Crystal	Space group	System	Theory	Remark	Result
monoclinic Sn₃In₆Te₁₁Se	Cm, #8	-	LDA	-	density of states within about 0.4 eV of the Fermi energy 0.301 states/eV per atom
Pt5Ti2Al7	Cmmm	-	GGA-PBEsol	-	density of states within about 0.4 eV of the Fermi energy 0.449 states/eV per atom
monoclinic PdAu₂In₆	C2/c, #15	-	GGA-PBEsol	-	density of states within about 0.4 eV of the Fermi energy 0.343 states/eV per atom; energy difference ΔE with respect to the Immm ordered configuration -0.154 meV/atom
orthorhombic Sn₃Pb₃C₄Ge₂	Pmm2, #25	uniaxial strain ε = -2% along [100]	r²SCAN	-	density of states within about 0.4 eV of the Fermi energy 0.145 states/eV per atom; strain energy 3.590 meV/atom; σ (uniaxial, tension positive) -2.594 GPa
trigonal Ca₃TaTi₂O₉	P3̄m1, #164	-	MS-B86bl	-	density of states within about 0.4 eV of the Fermi energy 0.192 states/eV per atom
trigonal TaMoFe₄	P3̄m1, #164	(0001)-plane biaxial strain: +1.2%	r²SCAN	-	density of states within about 0.4 eV of the Fermi energy 0.947 states/eV per atom; spin polarization near E_F 0.85 %; largest atomic spin magnetic moment 2.407 μB
monoclinic Cu₄In₃Bi	Cm, #8	-	r2SCAN+SOC	-	density of states within about 0.4 eV of the Fermi energy 0.338 states/eV per atom
orthorhombic Nb₆Mo₅Al	Immm, #71	-	LDA	-	density of states within about 0.4 eV of the Fermi energy 0.663 states/eV per atom
NiAg2Cu2Ir2	P1	P1 order with 46% unlike pairs	r²SCAN	-	density of states within about 0.4 eV of the Fermi energy 0.806 states/eV per atom; E − E(Cm order, 82% unlike pairs) -107.3 meV/atom
orthorhombic VCoGe	Pnma, #62	-	MS2	-	density of states within about 0.4 eV of the Fermi energy 0.713 states/eV per atom
cubic MoPt₁₂	Im3̄, #204	-	revTPSS	-	density of states within about 0.4 eV of the Fermi energy 1.082 states/eV per atom
cubic Ag₁₂In₃Bi	Im3̄m, #229	-3.6% [001] uniaxial strain, lateral dimensions fixed	GGA-PBEsol	doubtful: the k-mesh, or the interpolation on it, may be too coarse	density of states within about 0.4 eV of the Fermi energy 0.288 states/eV per atom
orthorhombic MnSb₄	Fmmm, #69	-	MVS	-	density of states within about 0.4 eV of the Fermi energy 0.502 states/eV per atom; largest atomic spin magnetic moment 3.466 μB
orthorhombic LaFeSe₃	Pnma, #62	FM spin arrangement	GGA-PBEsol	-	density of states within about 0.4 eV of the Fermi energy 0.823 states/eV per atom; spin polarization near E_F -43.55 %; largest atomic spin magnetic moment 2.385 μB
tetragonal CrPt₉Ag₂	P4/mmm, #123	AFM, alternating (100) planes	GGA-PBEsol	-	density of states within about 0.4 eV of the Fermi energy 1.039 states/eV per atom; largest atomic spin magnetic moment 2.430 μB; total energy with respect to the ferromagnetically initialized calculation 13.62 meV per Cr atom
hexagonal Fe₃AlGe₂	P6/mmm, #191	AFM, alternating (0001) planes	PBEsol+SOC	-	density of states within about 0.4 eV of the Fermi energy 0.613 states/eV per atom; largest atomic spin magnetic moment 1.547 μB; magnitude of the largest atomic orbital magnetic moment 0.048 μB; energy relative to the ferromagnetically initialized state -9.65 meV per Fe atom
orthorhombic IrPtRh₄Ni₂Al₈	Imm2, #44	-	vdW-DF-cx	-	density of states within about 0.4 eV of the Fermi energy 0.459 states/eV per atom
tetragonal CrRh₂Pb	I4/mmm, #139	(001)-plane biaxial strain: +2%	LDA (VWN)	-	density of states within about 0.4 eV of the Fermi energy 0.782 states/eV per atom; largest atomic spin magnetic moment 2.931 μB
monoclinic C₆H₈N₈S₈	C2/m, #12	external pressure of 3 GPa	HSE06+D3(BJ)	-	density of states within about 0.4 eV of the Fermi energy 0.106 states/eV per atom
hexagonal U₂Co₃Al	P6₃/mmc, #194	-	optB86b-vdW	-	density of states within about 0.4 eV of the Fermi energy 1.584 states/eV per atom
hexagonal Zr₅CdPb₃	P6₃/mcm, #193	-	GGA-PBEsol	-	density of states within about 0.4 eV of the Fermi energy 0.754 states/eV per atom
orthorhombic MnSnSb₂O₈	Cmmm, #65	-	PBEsol+U	not the ground state	density of states within about 0.4 eV of the Fermi energy 0.134 states/eV per atom; spin polarization near E_F 92.09 %; largest atomic spin magnetic moment 4.552 μB
monoclinic Fe₂NiPdTe₈	C2/m, #12	same cell size and shape as Fe₂PdPtTe₈	GGA-PBEsol	-	density of states within about 0.4 eV of the Fermi energy 0.754 states/eV per atom; spin polarization near E_F -33.78 %; largest atomic spin magnetic moment 0.823 μB
Cu3AsS4	Pmm2	-	OFR2	-	density of states within about 0.4 eV of the Fermi energy 0.498 states/eV per atom